Computed values

## CsCl-type MgLi
r²SCAN+D3(BJ) results
electronic density of states near the Fermi level (within about 0.2 eV): 0.381 states/eV per atom
average Fermi velocity: 9.976 10⁵ m/s
isotropic shear modulus μ (Hill approximation): 18.85 GPa
Hill Young's modulus E$_H$: 46.13 GPa
second-order elastic constant C$_{11}$: 39.26 GPa
second-order elastic constant C$_{12}$: 22.06 GPa

## CdTeMoO$_6$ (P-42$_1$m), -1.2% equibiaxial strain in (001)
HSE06@PBE results
calculated band gap E$_g$: 4.47 eV
experiment: unstrained CdTeMoO6 (tetragonal, P-421m): band gap = 3.59 eV